{"formula": "hexagonal MgCo5", "sg": "No. 189", "case": "on the lattice of MgRh5", "xc": "DFT (LDA)", "calculated bandgap energy [eV]": 0.00}